First-principles data

PBEsol predicts that γ′-Pt3Al has a density of states within about 0.2 eV of the Fermi energy of 0.655 states/eV per atom and an average Fermi velocity of 3.876 10⁵ m/s. rMS-RPBEl gives Co1 Fe5 Rh2 (I4/mmm) (under biaxial strain of -1.5% in the (001) plane) a density of states within about 0.2 eV of the Fermi energy of 0.483 states/eV per atom, a spin polarisation near the Fermi level of -51.14 % and a maximum local spin moment of 3.020 Bohr magnetons. LDA predicts that In2 Mg1 (I4/mmm) has a density of states within about 0.2 eV of the Fermi energy of 0.426 states/eV per atom and an average Fermi velocity of 11.22 10⁵ m/s. HSE06 gives As3 Ga5 N1 P1 (R3m) a density of states within about 0.2 eV of the Fermi energy of 0.029 states/eV per atom. SG4 predicts that Ga5 N4 P1 (I-4m2) (under biaxial strain of -0.5% in the (001) plane) has a density of states within about 0.2 eV of the Fermi energy of 0.053 states/eV per atom, a strain energy per atom of 0.397 meV atom⁻¹ and an average in-plane stress (tensile positive) of -0.982 GPa. PBEsol gives Fe4 Pt3 (I4/mmm) a density of states within about 0.2 eV of the Fermi energy of 0.955 states/eV per atom, a spin polarisation near the Fermi level of -50.90 % and a maximum local spin moment of 2.745 Bohr magnetons. HSE06 gives Co1 Cr3 (Pm-3n) ([001] axis strained uniaxially by -0.8%) a density of states within about 0.2 eV of the Fermi energy of 0.407 states/eV per atom, a spin polarisation near the Fermi level of 43.25 % and a maximum local spin moment of 1.912 Bohr magnetons. SCAN predicts that C1 Sb1 V2 (P6_3/mmc) has a density of states within about 0.2 eV of the Fermi energy of 0.906 states/eV per atom.